Calculated properties

Mg2RhSi (space group P63/mmc), neutral silicon vacancy, supercell size: 32 atoms / r²SCAN+D3(BJ)-ATM (remark: doubtful) / DOS near EF (about ±0.4 eV) 0.295 states/eV per atom
Sc6IrSb2 (space group P-62m), (10-10) surface plane, film thickness 13.2 Å / r²SCAN+SOC / WF 3.24 eV
W2HfTiSi2Ge6 (space group C2) / PET-OMat-S (machine-learned potential) / Hill shear modulus 93.63 GPa / VRH-averaged elastic modulus E 231.8 GPa / highest Gamma-point phonon wavenumber of the calculated cell 338.9 cm^-1 / energy of mixing ΔE_mix (reference states: WTiSiGe3 and WHfSiGe3, both in space group C2) -0.356 meV atom⁻¹ / νH 0.238 / aggregate compressional wave velocity VP 5.332 km s⁻¹
rock-salt TiN (space group Fm-3m) / HSE / DOS near EF (about ±0.4 eV) 0.317 states/eV per atom